Computed values

* bixbyite In$_2$O$_3$ in Ia$\bar{3}$, #206, In-site Mo complexed with O-site N, charge +1, spin 1/2, on the In site with 6 O at a mean 2.19 Å, about C1 symmetry, nucleus: In with 6 O at 2.12 to 2.27 Å, 3.4 Å from the atom with the most spin: DD-PBE0 on HSE06 geometries (remark: the isotropic part lacks core polarization) isotropic hyperfine coupling constant a$_{iso}$ for ¹¹⁵In 200 MHz, ¹¹⁵In anisotropic HF coupling A$_{aniso}$ (A∥ = A$_{iso}$ + 2A_aniso) 4.34 MHz